DFT results

* Zr3W2Si3 (space group P63/mcm): optB88-vdW (remark: doubtful: it includes the strain energy of another functional's geometry) ΔH_f -0.57 eV/atom